{"compound": "Sc3MgRu2", "space_group": "P4/mmm, No. 123", "system": "(001)-oriented surface", "method": "r²SCAN", "surface energy [J/m²]": 0.82}
{"compound": "MnFeGa2", "space_group": "Pmmm, No. 47", "system": "(110)-oriented surface", "method": "r²SCAN", "surface energy [J/m²]": 1.19}
{"compound": "CdZnMnTe3", "space_group": "Imm2", "system": "(010) surface", "method": "r²SCAN+rVV10", "surface energy [J/m²]": 0.44}
{"compound": "Cr5Ga", "space_group": "P-3m1, No. 164", "system": "(10-11)-oriented surface", "method": "r²SCAN", "surface energy [J/m²]": 2.11}
{"compound": "Tl4SiS4", "space_group": "Cc", "system": "(021) surface", "method": "r²SCAN", "surface energy [J/m²]": 0.15}
{"compound": "W2N3", "space_group": "Cm, No. 8", "system": "(11-2)-oriented surface", "method": "r²SCAN", "surface energy [J/m²]": 2.31}
{"compound": "CaAs2", "space_group": "Pna2_1, No. 33", "system": "(100)-oriented surface", "method": "r²SCAN", "surface energy [J/m²]": 0.35}
{"compound": "AgCu2SbTe4", "space_group": "I-4, No. 82", "system": "(114)-oriented surface", "method": "r²SCAN+rVV10", "surface energy [J/m²]": 0.43}
{"compound": "CrIn4", "space_group": "Im-3m", "system": "(110) surface", "method": "r²SCAN", "surface energy [J/m²]": 0.80}
{"compound": "rock-salt MnN", "system": "(100)-oriented surface", "method": "r²SCAN", "surface energy [J/m²]": 0.98}
{"compound": "monoclinic ZnWO4", "system": "(010)-oriented surface", "method": "r²SCAN", "surface energy [J/m²]": 0.47}
{"compound": "HfMn2Ga5", "space_group": "I4/mmm, No. 139", "system": "(114)-oriented surface", "method": "r²SCAN", "surface energy [J/m²]": 1.10}